DFT results

Formula; Space group; Case; Method; Remark; Result
monoclinic ZrO2; P21/c; Mo on Zr's site, charge 0, spin 1, about C1 symmetry, nucleus: Zr with 7 O at 2.05 to 2.28 Å, 3.43 Å from the atom with the most spin; r2SCAN on HSE06 geometries; not checked against measurements; C_Q(⁹¹Zr) -21.1 MHz
m-HfO2; -; In–Zr defect pair (In_Hf–Zr_Hf), charge +1, spin 1, about C1 symmetry, nucleus: Zr with 7 O at 2.04 to 2.22 Å, part of the defect, 2.15 Å from the atom with the most spin; HSE; the sign means little, as η is near 1; "C_Q(⁹¹Zr) -8.42 MHz; η_Q 0.97"
wurtzite AlN; -; Y–Zr defect pair (Y_Al–Zr_Al), charge -1, spin 1, about Cs symmetry, nucleus: Zr with 5 N at 2.10 to 2.79 Å, part of the defect and with the most spin; DD-PBE0 on HSE06 geometries; "not checked against measurements; sensitive to the k-mesh"; C_Q(⁹¹Zr) -30.8 MHz
ordered Hf0.5Zr0.5O2; Pc; C–Y defect pair (C_O–Y_Hf), polar orthorhombic phase, Hf and Zr in alternate (001) planes, charge 0, spin 1/2, on the O site with 2 Hf and 2 Zr at a mean 2.19 Å, about C1 symmetry, nucleus: Zr with 7 O at 1.99 to 2.28 Å, 4.54 Å from the atom with the most spin; r2SCAN on HSE06 geometries; "this charge is never the stable one; the sign means little, as η is near 1"; C_Q(⁹¹Zr) -29.6 MHz
zircon (ZrSiO4); -; vacancy–H defect pair (V_O–H_i), charge 0, spin 1/2, about Cs symmetry, nucleus: Zr with 7 O at 2.09 to 2.30 Å and 1 H at 2.36 Å, 3.76 Å from the atom with the most spin; r2SCAN on HSE06 geometries; "not checked against measurements; this charge is never the stable one"; C_Q(⁹¹Zr) -41.1 MHz
α-Al2O3; R-3c; Cl–Zr defect pair (Cl_O–Zr_Al), charge 0, spin 1, about C1 symmetry, nucleus: Zr with 5 O at 2.11 to 2.31 Å and 1 Cl at 2.35 Å, part of the defect and with the most spin; HSE; "not checked against measurements; the ground state is unsure"; "C_Q(⁹¹Zr) 53.2 MHz; η_Q 0.84"